{"formula": "cubic Sc2O3", "sg": "Ia-3", "case": "Co on Sc's site, on the 8a site with 6 O neighbours at a mean 2.12 Å", "xc": "HSE06", "closest cobalt–oxygen distance, charge state 0 [angstrom]": 2.05, "off-center distance of the Co dopant, charge state 0 [angstrom]": 0.00, "closest cobalt–oxygen distance, charge state -1 [angstrom]": 2.16, "off-center distance of the Co dopant, charge state -1 [angstrom]": 0.00, "closest cobalt–oxygen distance, charge state -2 [angstrom]": 2.27, "off-center distance of the Co dopant, charge state -2 [angstrom]": 0.01}
{"formula": "ZnInGaO4", "sg": "R3m", "case": "interstitial Co", "xc": "DD-RSH-CAM", "remark": "the guest may have taken a host atom's site; this charge state isn't settled", "closest cobalt–oxygen distance, charge state +4 [angstrom]": 1.76}
{"formula": "rhombohedral BaTiO3", "sg": "R3m", "case": "Co on Ba's site", "xc": "r²SCAN", "remark": "this charge state isn't settled", "closest cobalt–oxygen distance, charge state +2 [angstrom]": 1.79, "off-center distance of the Co dopant, charge state +2 [angstrom]": 1.44, "closest cobalt–oxygen distance, charge state 0 [angstrom]": 2.03, "off-center distance of the Co dopant, charge state 0 [angstrom]": 1.13, "closest cobalt–oxygen distance, charge state -1 [angstrom]": 2.03, "off-center distance of the Co dopant, charge state -1 [angstrom]": 1.05}